ωB97M-V//r²SCAN+rVV10 predicts that the reaction O-[C3H9Si]* + SiH2(NEt2)2 → O-SiH2(NEt2)* + [C3H9Si]NEt2 (SiH2(NEt2)2 = bis(diethylamino)silane) at a full inhibitor layer of (dimethylamino)trimethylsilane (bound by SiMe3(NMe2) + H* → SiC3H9* + C2H7N; 2.8 per nm²), less one molecule per cell, on non-crystalline SiO2 with 4.1 surface OH groups per square nanometer (surface cell area 1.45 nm²) (remark: not checked against measurements; from a constrained structure, not a true saddle; one patch of a glass that a learned potential made; the slab has a lower form) has an ETS − E(separated reactants) of 1.22 eV and an ETS − EIS, with the adsorbed state as initial state (IS) of 2.03 eV.